Crystal, Space group, Case, Theory, Remark, Result
HP3-silicon(IV) sulfide, -, -4.5% uniaxial strain along [001], PBEsol on HSE06 bands + spin-orbit coupling, -, "electron mobility at 300 K (mean over directions) 115.8 cm²/(V s); electron mobility at 300 K (along the stress) 150.6 cm²/(V s); electron mobility at 300 K (across the stress, on average) 98.43 cm²/(V s); hole mobility at 300 K (mean over directions) 24.60 cm²/(V s); hole mobility at 300 K (along the stress) 27.39 cm²/(V s); hole mobility at 300 K (across the stress, on average) 23.20 cm²/(V s)"
AuIn, C2/m, -, PBEsol, without LO-TO splitting, highest zone-center phonon frequency 138 cm-1